Calculated properties

According to hybrid DFT (HSE06), a substitutional Zn impurity at the Ag site (ZnAg) in AgCuGa4 in P4/mmm (1 of 4 replaced) has a density of states within about 0.4 eV of the Fermi level of 0.252 states/eV per atom.

At the HSE06+D3 level, Bi4TeSe3S2 in Cm shows a mean distance from Te to its 3 nearest neighbours of 3.001 Å and a mean distance from Se to its 3 nearest neighbours of 2.835 Å.

According to DFT (r2SCAN), a substitutional As impurity at the N site (AsN) in Zr4BN2 in P21/m (1 of 8 replaced) has a density of states within about 0.4 eV of the Fermi level of 0.408 states/eV per atom.

At the mBEEF level, SrNi4In2 in I4/mcm (remark: doubtful: it includes the strain energy of another functional's geometry) shows an energy of formation of -0.21 eV/atom.

At the DFT (r2SCAN) level, La2HfRuAs2O2 in P-4m2 shows a volume of 19.3 Å³/atom.

At the DFT (r2SCAN) level, a neutral Al-on-Ga antisite in GaAl2N3 in P4/nmm (48-atom cell) shows a mean outward shift of the defect site's first shell of neighbours of -0.035 Å and a largest shift of a host atom of 0.049 Å.

At the DFT-LDA level, the (100) surface of NiAlNO in P4/nmm (7.1 Å film) shows a work function of 4.54 eV.

At the hybrid DFT (HSE06) level, Y2Mo2Ge2C in C2/m shows a density of states within about 0.2 eV of the Fermi level of 0.182 states/eV per atom.

According to TPSS, Zr3Si2Ge in C2/c (remark: doubtful: it includes the strain energy of another functional's geometry) has an energy of mixing from ZrSi and ZrGe in the Cmcm structure of 9.555 meV/atom.

According to optB88-vdW, the (10-10) surface of ScHfP2 in R-3m (6.4 Å film) has a calculated band gap of 0.00 eV.

At the optB88-vdW level, V2Pt (0 0 1) in Fmmm (11.7 Å thick film) shows a density of states within about 0.2 eV of the Fermi level of 1.446 states/eV per atom.

At the DFT (PBEsol) level, the (100) surface of Pb4CdS5 in Immm (8.2 Å film) (remark: doubtful: the cells may differ in a second way, such as a distortion that only some of them made, so their differences needn't come from the stated change) shows a surface energy of 0.39 J/m2.

According to vdW-DF-cx, a substitutional S impurity at the O site (SO) (site 3 of 3) in Ba4AgAuO6 in Cmcm (1 of 12 replaced) has a calculated widest gap near the Fermi level of 1.874 eV and a calculated gap between filled and empty levels of 1.874 eV.

According to hybrid DFT (HSE06), a (110)-oriented film of Ir4Rh4Ni (thickness ≈ 11 Å, indices referred to the ordered cell) has a work function of 5.31 eV.

At the DFT (PBEsol) level, a neutral missing Sb atom (VSb) in PdSbF6 in Fm-3m (32-atom simulation cell, with respect to the elemental phases) shows a defect formation energy of 6.60 eV.

At the DFT (r2SCAN) level, Pb3SnS2Se2 in C2/m shows a volume of 27.5 Å³/atom.

At the r2SCAN+rVV10 level, a substitutional Co impurity at the Cr site (CoCr) in Z phase (NbCrN) (1 of 8 replaced) (remark: doubtful) shows a substitution energy of 0.24 eV.

At the HSEsol level, CaPtSi (0 0 1) in P213 (12.6 Å thick film) shows a calculated band gap of 0.00 eV.

According to DFT (r2SCAN), the neutral N interstitial (N_i) in BaGaSbF in P4/nmm (32-atom simulation cell, with respect to the elemental phases) has a defect formation energy of 0.78 eV.

According to WC, a neutral missing Pt atom (VPt) (site 1 of 3) in Ca2Pt4ZnSi3 in P-4m2 (40-atom simulation cell, with respect to the elemental phases) (remark: doubtful: it includes the strain energy of another functional's geometry) has a defect formation energy of 1.86 eV.

According to LDA+U, EuHCl (europium hydride chloride) in P4/nmm has a largest spin moment on one atom of 6.745 μB.

According to DFT (r2SCAN), a substitutional S impurity at the P site (SP) in Rb2K2HgP2 in R-3m (1 of 8 replaced) has a lattice constant a of 5.724 Å, a lattice constant c of 28.05 Å, a mean distance from the doped site to its nearest neighbour of 2.434 Å and a change in volume per atom of -0.409 %.

According to r2SCAN+rVV10, Cs2MnBr6 in Fm-3m has a mean electron mass of 0.78 m_e.

According to r2SCAN+rVV10, Pt4Cu (1 1 0) in I4/m (12.9 Å thick film) has a density of states within about 0.2 eV of the Fermi level of 1.214 states/eV per atom.

According to DFT (PBEsol), Sc2CuAg3Al6 in P-6m2 has a density of states within about 0.4 eV of the Fermi level of 0.318 states/eV per atom.

At the vdW-DF-cx level, a substitutional Cu impurity at the Ag site (CuAg) in AgGa6Sn in P4/mmm (1 of 4 replaced) (remark: doubtful: it includes the strain energy of another functional's geometry) shows a substitution energy of 0.28 eV.

According to DFT-LDA, a substitutional Pb impurity at the Ga site (PbGa) in Ga6Ge5 in R-3c (1 of 36 replaced) (remark: doubtful: it includes the strain energy of another functional's geometry) has a substitution energy of 0.97 eV.

At the CHGNet 0.3.0+D3(BJ) (machine-learned potential) level, ZnIn6P5As2 in C2 (far pair) shows an interaction energy of the pair (negative for attraction) of -0.048 eV.

At the hybrid DFT (HSE06) level, a neutral missing O atom (VO) (4-fold site) in CaWO4 (calcium tungsten oxide) in P2/c (24-atom simulation cell, with respect to the elemental phases) shows a defect formation energy of 5.24 eV.

Measurements on bulk CdO (Fm-3m) find a smallest direct gap of 2.35 eV (295 K). According to hybrid DFT (HSE06), the (0001) surface of CdO (cadmium(II) oxide) in P63/m (3.7 Å thick film) has a calculated smallest direct gap of 3.065 eV.

According to DFT (r2SCAN), Ba4ZnAg2Al in Pmm2 has a mean distance from Ag to its 2 nearest neighbours of 2.655 Å.

According to DFT (r2SCAN), In substituting for Mg in Mg2Ni3As in P63/mmc (1 in 12) has a density of states within about 0.4 eV of the Fermi level of 0.490 states/eV per atom.